[DFT-r2SCAN] NbTa5W [Cm]: volume per atom = 18 Å³ per atom
[rVV10] F2O2U [R-3m], two-dimensional (2D) nanosheet, 4 layers: energy of cleavage = 0.3 J m-2
[DFT-PBEsol] Al3CuRu [I4mm], neutral O in an interstitial position, 25-atom cell, from the pure elements: formation energy = -2.4 eV
[vdW-DF3-opt1] CdZn3Se2Te2 [R3m], (11-20) surface, 4.2 Å film: theoretical direct gap Eg,dir = 2.116 eV
[DFT-r2SCAN] CHfSZr [R3m]: E_form = -1.6 eV atom⁻¹
[DFT-HSE06] Ga4Mg7 [P-6m2], neutral vacancy on the Ga sublattice (10-fold site), 33-atom cell: density of states N(E) averaged over approximately EF ± 0.4 eV = 0.269 states/eV per atom
[r²SCAN+D3(BJ)-ATM] CsInP2Zn [C2/m], (010) surface, 8.3 Å film: IP = 3.8 eV
[DFT-r2SCAN] GeHfTi [P-62m]: E_form = -0.8 eV atom⁻¹
[DFT-r2SCAN] S5SeSr6 [C2/m], (010) surface, 6.4 Å film: electron affinity χ = 2.1 eV
[DFT-PBEsol] AtBaNaO6Sr [F-43m]: Debye temperature from elastic constants = 271.4 K
[WC] Au3MgPd3 [P6_3/m], (0001) surface, 9.3 Å film: work function φ = 5.0 eV
[optB86b-vdW] Al3N4Sc [P-43m]: volume per atom = 11 Å³ per atom
[N12] Al3As2In3Sb4 [Cm]: theoretical HOMO-LUMO gap = 0.000 eV
[r²SCAN+D4] Cd3Te8Zn5 [R3m], neutral Cd-on-Zn antisite defect (site 5 of 5), 48-atom cell, from the pure elements (remark: doubtful: it includes the strain energy of another functional's geometry): formation energy = -0.1 eV
[PBEsol+SOC] YSi3 [I4/mmm], Sc substituting for Y (17-fold site), 1 in 8: density of states N(E) averaged over approximately EF ± 0.4 eV = 0.380 states/eV per atom
[DFT-HSE06] Au2SbSr2 [C2/m]: density of states N(E) averaged over approximately EF ± 0.4 eV = 0.389 states/eV per atom